Simulation summary

Pb2TeS (R-3m), substitutional boron on the sulfur site, 1 in 7; PBE (remark: doubtful: it includes the strain energy of another functional's geometry); substitution energy 5.12 eV
antifluorite magnesium silicide, substitutional aluminum on the magnesium site, 1 in 32; rev-vdW-DF2 (remark: doubtful: it includes the strain energy of another functional's geometry); substitution energy 0.84 eV
In4CN3 (Pm-3m), substitutional arsenic on the carbon site, 1 in 4; PBE+D3 (remark: doubtful: it includes the strain energy of another functional's geometry); substitution energy -1.11 eV
In2GaP3 (P3m1), Zn substituting for In (site 2 of 2), 1 in 8; PET-OMat-S (machine-learned potential); substitution energy 0.28 eV
Zr2TiHfO8 (C222), substitutional antimony on the zirconium site, 1 in 6; PBE (remark: doubtful: it includes the strain energy of another functional's geometry); substitution energy 8.43 eV
HfSSe (R3m), substitutional bromine on the selenium site (site 2 of 2), 1 in 8; RPBE (remark: doubtful: it includes the strain energy of another functional's geometry); substitution energy 0.09 eV
C15 Zn2Hf, substitutional titanium on the hafnium site, 1 in 8; PBEsol (remark: doubtful); substitution energy -0.08 eV
Os2CsO6 (I41/amd), substitutional hydrogen on the oxygen site, 1 in 24; r2SCAN+D3(BJ); substitution energy 2.36 eV
Si4Ge3Sn (P3m1), substitutional antimony on the silicon site (next to 4 Si), 1 in 16; SCAN (remark: doubtful: it includes the strain energy of another functional's geometry); substitution energy 0.79 eV
Ge5S7Se3 (P3m1), substitutional tellurium on the selenium site (site 2 of 3), 1 in 12; MACE-MPA-0 (machine-learned potential) (remark: doubtful: it includes the strain energy of another functional's geometry); substitution energy 0.30 eV
Sn4PbSeTe4 (Fmm2), substitutional antimony on the tellurium site (site 2 of 4), 1 in 12; PBE (remark: doubtful); substitution energy 1.09 eV
TiMoAl6 (C2/m), Pb substituting for Mo, 1 in 6; PBE (remark: doubtful: it includes the strain energy of another functional's geometry); substitution energy 4.40 eV
TiSi2 (C2/c), As substituting for Si (12-fold site), 1 in 20; PBE (remark: doubtful: it includes the strain energy of another functional's geometry); substitution energy 0.60 eV
Ge5Si (P3m1), substitutional boron on the silicon site (site 2 of 2), 1 in 6; LDA (remark: doubtful: it includes the strain energy of another functional's geometry); substitution energy 0.84 eV
SiGe (Iba2), As substituting for Ge, 1 in 16; r2SCAN (remark: doubtful: it includes the strain energy of another functional's geometry); substitution energy 0.13 eV
TaWSe3Te (P3m1), substitutional iron on the tungsten site, 1 in 4; optB88-vdW (remark: doubtful: it includes the strain energy of another functional's geometry); substitution energy 1.26 eV
paraelectric antimony sulfide iodide, substitutional tellurium on the iodine site, 1 in 8; rev-vdW-DF2; substitution energy 1.75 eV
Ga7As3PSb3 (P1), Si substituting for Ga (site 4 of 7), 1 in 14; r2SCAN (remark: doubtful); substitution energy 1.35 eV
PtSnS2Se2 (P3m1), substitutional tellurium on the sulfur site (next to 3 Pt), 1 in 8; PBE+D3(BJ); substitution energy 0.13 eV
Sn2GeSiO8 (Cmm2), substitutional bismuth on the tin site (site 2 of 2), 1 in 4; PBE+D3(BJ) (remark: doubtful: it includes the strain energy of another functional's geometry); substitution energy 3.04 eV
cubic BaSnO3 (Pm-3m), Ni substituting for Sn, 1 in 7; PBE (remark: doubtful: it includes the strain energy of another functional's geometry); substitution energy 3.83 eV
defect chalcopyrite zinc thiogallate, substitutional silicon on the gallium site (site 1 of 2), 1 in 10; PET-MAD-S 1.6 (machine-learned potential); substitution energy 0.71 eV
GaIn2As3 (I-4m2), substitutional sulfur on the arsenic site (next to 2 Ga and 2 In), 1 in 15; PET-OMAD-S+D3(BJ) (machine-learned potential); substitution energy -0.72 eV
cubic tin monophosphide, substitutional antimony on the tin site, 1 in 16; PBEsol (remark: doubtful); substitution energy 0.25 eV